Mo(110) + 0.9 Cl nm⁻² (terrace), etch step *Mo + *Cl → MoCl(g) (the Mo is an adatom, and takes Cl from the terrace), in-plane supercell area: 1.12 nm2 / RPBE//r2SCAN+rVV10 (remark: not checked against measurements; a higher saddle may lie on the way; the open-shell product is less sure) / overall barrier including desorption (largest rise from any state to a later one): 4.73 eV
melt-quenched amorphous InGaZnO4 (quench rate 3 K/ps), Ga atom (bonded to 4 O; to 5 O without the defect; 2.31 Å from the defect) at interstitial H (charge -1; as a hydroxyl; nearest metals Ga at 2.3 Å, Zn at 2.5 Å, Zn at 2.6 Å, In at 3.0 Å and Zn at 3.1 Å) / HSE06 on r2SCAN geometries (remark: such values missed their lab check; a learned potential made the glass; it may ionize in a larger cell; metals trap two of the electrons, and in HSE06 such forms are almost never as stable as charge +1) / gallium-71 quadrupolar coupling C_Q: 4.4 MHz
CH3NCCH2 surface species on ScSi(010) with Sc and Si in the topmost layer (axis lengths c < a < b) / optB88-vdW//rev-vdW-DF2 (remark: the same calculation in rev-vdW-DF2 missed its lab check on binding energies) / Gibbs free energy change on adsorption (harmonic) at 200 °C and 10 Pa: -1.41 eV / Gibbs free energy change on adsorption (harmonic) at 300 °C and 10 Pa: -1.13 eV / Gibbs free energy change on adsorption (harmonic) at 400 °C and 10 Pa: -0.84 eV
gas-phase reaction ZnHI → ZnH + I / CCSD(T)//PBE0-D3(BJ) / bond dissociation enthalpy (BDE) at 298 K: 339.4 kJ mol⁻¹
gaseous SbF3, name: antimony trifluoride / r2SCAN-D4//ωB97X-D3(BJ) (remark: not checked against measurements) / ionisation energy (vertical): 12.04 eV / IE_ad: 11.80 eV / adiabatic electron affinity (AEA): 1.04 eV / first VDE of the corresponding monoanion: 2.82 eV
gaseous MeNHNH2, name: methylhydrazine / ωB97X-D3(BJ) / shortest carbon–hydrogen bond length: 1.093 Å / r_max(C–H): 1.103 Å / C-N bond distance: 1.453 Å / shortest nitrogen–hydrogen bond length: 1.011 Å / r_max(N–H): 1.020 Å / N-N internuclear distance: 1.418 Å
orthorhombic Pca2₁ ZrO2, (101) epitaxial film, in-plane biaxial strain -3% / r2SCAN+rVV10 / ⟨Z*⟩ of Zr: 5.37 e / ⟨Z*⟩ of O: -2.69 e
amorphous InGaZnO_x (In/Ga/Zn molar ratio 2/2/1), In atom (bonded to 6 O; 3.36 Å from the defect) at interstitial H (charge -1; as H on metal; nearest metals Zn at 1.8 Å, In at 1.8 Å, Ga at 2.5 Å, Ga at 3.1 Å and In at 3.2 Å) / HSE06 on r2SCAN geometries (remark: such values missed their lab check, which had only other elements; a learned potential made the glass; usually not the lowest form at this charge) / nuclear quadrupole interaction constant C_Q(¹¹⁵In): 136 MHz
the gas-phase reaction Mg(iPrCp)2 → Mg(iPrCp) + iPrCp / r2SCAN-D4//PBE0-D3(BJ) (remark: not checked against measurements) / bond dissociation enthalpy (BDE) at 298 K: 317.8 kJ mol⁻¹
rock-salt magnesium oxide, C(O) center, +1 charge state, total spin 3/2, nearly octahedral (Oh) symmetry / DD-PBE0 on HSE06 geometries / total carbon spin population: 2.25 electrons / total magnesium spin population: 0.28 electrons / total oxygen spin population: 0.47 electrons
H-covered 4H-SiC(0001) with bilayer steps, reaction CH4(g) + H* → CH3* + H2(g) (exchange with a surface group; the two bonds swap partners) at a surface C atom at a step's edge, 2.62 nm² cell / r2SCAN+rVV10 (remark: not checked against measurements) / pre-reaction adsorption energy, negative when bound: -0.14 eV / reaction energy from separated reactants to separated products: 1.23 eV
reaction Ru(C6H6)(chd)* + O* → Ru(cyclo[CH2CHCHCHCHCH])(C6H6)* + OH* on Ru(0001), chd: 1,3-cyclohexadiene / rev-vdW-DF2 / length of the breaking C-H bond in the transition state: 1.64 Å / d(H–O) at the transition state for the incipient bond: 1.07 Å / magnitude of the TS imaginary frequency with the slab atoms held fixed: 373 1/cm / net QTAIM charge on the adsorbate in the transition state: -0.42 e / ΔZPE‡ (forward): -0.13 eV
AlN(10-10) surface passivated with one fluorine atom on every top-layer aluminum and one hydrogen atom on every top-layer nitrogen, etch step *AlF + *NH + HCl(g) → *AlF-Cl + *NH-H (HCl splitting its H-Cl bond over AlF and NH), lateral cell size: 0.93 nm² / HSE06-D3(BJ)//r2SCAN+rVV10 (remark: not checked against measurements) / initial-state adsorption energy Ead (negative for binding): -0.42 eV / ΔE_rxn from isolated reactants to product: 1.57 eV
bare Si(100) in the p(2×2) buckled-dimer reconstruction, surface Si atom (bonded to 3 Si, and to O of the adsorbate; 0.5 Å below the adsorbate-free surface's top heavy atom) beside intact adsorbed MeOH, adsorbed at an areal density of 0.85/nm² / PBEsol ΔSCF on r2SCAN+rVV10 geometries / BE(Si 2p3/2) relative to E_vac of the surface prior to adsorption (single-line experimental calibration): 105.24 eV / Si 2p3/2 CLS relative to the substrate component: 0.90 eV
amorphous InGaZnO_x (In/Ga/Zn molar ratio 1/1/4), O atom (bonded to 1 In and 3 Zn at 1.95 to 2.09 Å), quenched sample no. 3, free of defects / r²SCAN (remark: such values missed their lab check; a learned potential made the glass) / ¹⁷O NMR quadrupolar coupling parameter C_Q: 4.36 MHz / EFG asymmetry parameter η: 0.64
F adatom on free-standing monolayer SnO / rev-vdW-DF2 (remark: not checked against measurements) / binding energy of the free neutral atom to the sheet (positive if bound): 3.32 eV
zirconium carbide (ZrC) (space group Fm-3m), neutral V(C) center, Δμi ≤ 0 and vacancy E_f ≥ 0 as the only bounds on the rich limits, no limits from other compounds / PBEsol on r2SCAN geometries (remark: not checked against measurements) / formation energy under Zr-rich conditions: 0.00 eV / formation energy under C-rich conditions: 0.97 eV
2H-WS2 (P63/mmc) with Br on 2.08% of the S sites (7.7×10²⁰ cm⁻³), bulk layered crystal, periodic array of neutral dopants, at the undoped r2SCAN+rVV10 lattice, no spin-orbit coupling / r2SCAN on r2SCAN+rVV10 geometries (remark: not checked against measurements; its carriers are neither clearly free nor bound) / energy of the conduction valley at 0.25 of the way from K to H relative to the band edge (undoped host): 0.168 eV / change on doping in the energy of the conduction valley at 0.25 of the way from K to H relative to the band edge: 0.108 eV
OH-terminated a-HfO2 (6.7 OH/nm² before exposure) after taking up 1.7 HF/nm², removal of one surface atom as H2O(g), in-plane supercell area: 1.20 nm2 / r2SCAN+rVV10 (remark: not checked against measurements; a rebuilt layer, which a real surface needn't reach; an upper bound; one patch of a glass that a learned potential made) / energy cost of removal at the easiest site found, with any ligands abstracted from the surface: 1.61 eV
adsorbed NH3 on the O-terminated TiN(111) surface, where O fully occupies the next N layer and every third O carries one H, molecular adsorption, coverage 1.08 nm⁻² / r2SCAN+rVV10 (remark: an idealized termination) / total Bader charge summed over the adsorbate atoms, net of nuclear charge: 0.09 e / adsorbate-induced work function change: -0.62 eV
substitutional Br impurity at a lattice site 2.2 Å beneath the (110) surface of Nb / rev-vdW-DF2 (remark: this method missed its lab check on pure metals) / reaction energy for substituting Br for Nb, consuming HBr(g) and yielding ½ H2(g) and Nb(s): 1.99 eV / segregation energy relative to the equivalent site 4.6 Å below the surface (negative if this site is favored): 0.57 eV
perovskite SrTiO3 supercell of 8 formula units with 2 Sr replaced by Gd and another 1 Sr removed, lowest arrangement found, stress-free, space group Pmm2, pseudocubic axes a ≤ b ≤ c, single domain at 0 K and fixed strain / r2SCAN+rVV10 with PBEsol's Born charges and ε∞ (remark: this method missed its lab check; the cell is polar, so this may be a frozen ferroelectric's response; omits the quantum motion that keeps real SrTiO3 non-polar) / secant permittivity along b between ±1 MV/cm: 86.7 / P_ind along b at 1 MV/cm: 7.59 μC/cm2 / Wst (1 MV/cm, E ∥ b): 3.72 J/cm³
the gas-phase reaction Ru(vtms)(CO)4 → Ru(CO)4 + SiMe3(vinyl), vtms: vinyltrimethylsilane / PBE0-D3(BJ) (remark: this method missed its lab check) / bond dissociation enthalpy (BDE) at 298 K: 129.7 kJ mol⁻¹ / ΔS_rxn at 298 K and 1 bar: 197 J/(mol K)
polar orthorhombic (Pca21) HfO2 with Zr on 50% of the cation sites, with the dopants filling adjacent cation planes in turn, normal to the polar phase's b axis, stress-free, Hf16Zr16O64 cell, lowest unconstrained path found for polarization reversal in 32 formula units / PBEsol (remark: not checked against measurements) / switching barrier Eb: 58.1 meV per formula unit